m-phase ZrO2 (P21/c) containing magnesium at 3.12% and tungsten at 3.12% of all cations, zero stress, one Zr30MgWO64 special quasirandom structure (SQS) by HSE06 on r²SCAN+rVV10 geometries (remark: not checked against measurements) → energy referenced to the polar Pca21 structure -59.4 meV per formula unit
tetragonal (P42/nmc) ZrO2 with La on 6.25% of the cation sites and F on 3.12% of the anion sites, stress-free, one quasi-random Zr30La2O62F2 cell by r²SCAN (remark: the same calculation in r2SCAN+rVV10 missed its lab check) → energy referenced to the polar Pca21 structure 21.4 meV per formula unit
P42/nmc-phase Hf0.25Zr0.75O2 whose cation sites are 6.25% Ca and whose O sites are 3.12% vacant, the vacancies compensating the dopant, zero stress, one Zr23Hf7Ca2O62 special quasirandom structure (SQS) by r²SCAN+rVV10 (remark: this method missed its lab check; the tetragonal cell is distorted, and is tetragonal only on average) → energy referenced to the polar Pca21 structure -25.8 meV per formula unit
strontium and niobium co-doped tetragonal-phase HfO2 (P42/nmc), at 6.25% and 12.5% of cation sites, respectively, zero stress, one Hf26Nb4Sr2O64 special quasirandom structure (SQS) by HSE06 on r²SCAN+rVV10 geometries (remark: the same calculation in r2SCAN+rVV10 missed its lab check; the tetragonal cell is distorted, and is tetragonal only on average) → energy referenced to the polar Pca21 structure 11.5 meV per formula unit
m-phase Hf0.5Zr0.5O2 (P21/c) containing barium at 6.25% and tantalum at 12.5% of all cations, zero stress, one Hf13Zr13Ta4Ba2O64 special quasirandom structure (SQS) by LDA (remark: not checked against measurements; the monoclinic phase is strongly distorted) → energy referenced to the polar Pca21 structure -46.2 meV per formula unit
lanthanum and vanadium co-doped tetragonal-phase ZrO2 (P42/nmc), at 9.38% and 9.38% of cation sites, respectively, zero stress, one Zr26La3V3O64 special quasirandom structure (SQS) by HSE06 on r²SCAN+rVV10 geometries (remark: the same calculation in r2SCAN+rVV10 missed its lab check; the polar phase is strongly distorted; the tetragonal cell is distorted, and is tetragonal only on average) → energy referenced to the polar Pca21 structure -40.4 meV per formula unit
m-phase HfO2 (P21/c) containing calcium at 3.12% and tantalum at 6.25% of all cations, zero stress, one Hf29Ta2CaO64 special quasirandom structure (SQS) by r²SCAN+rVV10 (remark: not checked against measurements) → energy referenced to the polar Pca21 structure -41.3 meV per formula unit
antipolar orthorhombic (Pbca) ZrO2 co-doped with 3.12 cat.% Al and 3.12 cat.% V, zero stress, one Zr30AlVO64 special quasirandom structure (SQS) by PBEsol (remark: not checked against measurements) → energy referenced to the polar Pca21 structure 0.5 meV per formula unit
antipolar orthorhombic (Pbca) ZrO2 co-doped with 6.25 cat.% Ge and 6.25 cat.% Sn, zero stress, one Zr28Ge2Sn2O64 special quasirandom structure (SQS) by LDA (remark: not checked against measurements) → energy referenced to the polar Pca21 structure 12.0 meV per formula unit
monoclinic (P21/c) ZrO2 with Al on 6.25% of the cation sites and compensating vacancies on 1.56% of the O sites, with the dopants filling adjacent cation planes in turn, normal to the polar phase's b axis, stress-free, Zr30Al2O63 cell by PBEsol (remark: not checked against measurements) → energy referenced to the polar Pca21 structure -48.3 meV per formula unit
P42/nmc-phase HfO2 whose cation sites are 12.5% Eu and whose O sites are 3.12% vacant, the vacancies compensating the dopant, zero stress, one Hf28Eu4O62 special quasirandom structure (SQS) by r²SCAN+rVV10 (remark: this method missed its lab check; the tetragonal cell is distorted, and is tetragonal only on average) → energy referenced to the polar Pca21 structure -17.9 meV per formula unit
antipolar orthorhombic (Pbca) HfO2 with Ba on 3.12% of the cation sites and W on 3.12% of the cation sites, stress-free, one quasi-random Hf30BaWO64 cell by r²SCAN+rVV10 (remark: not checked against measurements) → energy referenced to the polar Pca21 structure -23.3 meV per formula unit
barium and tantalum co-doped tetragonal-phase HfO2 (P42/nmc), at 6.25% and 12.5% of cation sites, respectively, zero stress, one Hf26Ta4Ba2O64 special quasirandom structure (SQS) by r²SCAN+rVV10 (remark: this method missed its lab check; the tetragonal cell is distorted, and is tetragonal only on average) → energy referenced to the polar Pca21 structure 21.0 meV per formula unit
monoclinic Hf0.5Zr0.5O2, space group P21/c, doped with silver (6.25% of cation sites) and containing 4.69% compensating oxygen vacancies, zero stress, one Hf15Zr15Ag2O61 special quasirandom structure (SQS) by PBEsol (remark: not checked against measurements) → energy referenced to the polar Pca21 structure -46.7 meV per formula unit
tetragonal (P42/nmc) Hf0.5Zr0.5O2 with Y on 12.5% of the cation sites and Mo on 6.25% of the cation sites, stress-free, one quasi-random Hf13Zr13Y4Mo2O64 cell by PBEsol (remark: the same calculation in r2SCAN+rVV10 missed its lab check; the tetragonal cell is distorted, and is tetragonal only on average) → energy referenced to the polar Pca21 structure -12.2 meV per formula unit
antipolar orthorhombic (Pbca) ZrO2 with Sr on 3.12% of the cation sites and Ta on 6.25% of the cation sites, stress-free, one quasi-random Zr29Ta2SrO64 cell by LDA (remark: not checked against measurements) → energy referenced to the polar Pca21 structure -14.2 meV per formula unit
tetragonal (P42/nmc) ZrO2 with Ca on 6.25% of the cation sites and Nb on 12.5% of the cation sites, stress-free, one quasi-random Zr26Nb4Ca2O64 cell by HSE06 on r²SCAN+rVV10 geometries (remark: the same calculation in r2SCAN+rVV10 missed its lab check) → energy referenced to the polar Pca21 structure 14.6 meV per formula unit
non-polar orthorhombic HfO2 (space group Pbcn) co-doped with 3.12 cat.% Al and 3.12 cat.% P, zero stress, one Hf30AlPO64 special quasirandom structure (SQS) by r²SCAN+rVV10 (remark: not checked against measurements; a more distorted form of the stress-free polar phase is lower) → energy referenced to the polar Pca21 structure 38.8 meV per formula unit